First-principles data

Within r²SCAN, the point defect C$_{\mathrm{Se}}$ in cubic zinc selenide is found to have a shortest C–Zn separation, defect charge 0 of 2.00 Å, a C displacement from the ideal lattice site, charge state 0 of 0.03 Å, a shortest C–Zn separation, defect charge -1 of 1.97 Å and a C displacement from the ideal lattice site, charge state -1 of 0.06 Å.